Task: estimate the the study of a defect (r2SCAN, against HSE06's band edges) result for the point defect Co_{i} in O3ScY (Ibca).
Answer: defect's formation energy in mid-gap, under the growth that favours it 2.16 eV and interstitial's formation energy in mid-gap, from its element 2.16 eV

Q: What does r2SCAN give for a neutral Pt vacancy in Li2PtIn (F-43m)?
A: The change of the net moment by a vacancy is 0.00 μB.